{"compound": "Al3 In2 O12 Y3", "space_group": "Ia-3d", "method": "DFT-r2SCAN", "computed band gap Eg [eV]": 4.46}
{"compound": "B6 N6 Zn1", "space_group": "P-1", "method": "DFT-HSE06", "computed band gap Eg [eV]": 0.52}
{"compound": "Ag16Al15ReSe24S8", "space_group": "P1", "method": "r2SCANh", "computed band gap Eg [eV]": 1.38}
{"compound": "Rb2MgCl4", "space_group": "I4/mmm", "system": "start: HSE06", "method": "G0W0 from HSE06 with spin-orbit coupling", "computed band gap Eg [eV]": 8.30}
{"compound": "Y2MgPdO6", "space_group": "P21/c", "method": "DFT-HSE06", "computed band gap Eg [eV]": 3.48}
{"compound": "Li1 Nb3 O6", "space_group": "P6₃/mcm", "method": "DFT-r2SCAN", "computed band gap Eg [eV]": 0.34}
{"compound": "MgTi4C2N3", "space_group": "P63/mmc", "method": "DFT-r2SCAN", "computed band gap Eg [eV]": 0.00}
{"compound": "F1 Nd1 Ru1 Si1", "space_group": "P4/nmm", "method": "DFT-r2SCAN", "remark": "4f levels left out", "computed band gap Eg [eV]": 0.00}